MnTe2 (Pa-3); PBE; D(E) averaged from about 0.4 eV below to about 0.4 eV above E_F 0.720 states/eV per atom; degree of spin polarisation around E_F -20.67 %; max. atomic spin moment m_s 3.441 μ_B; vs observed: ordered moment = 5 μB (pyrite, for Mn)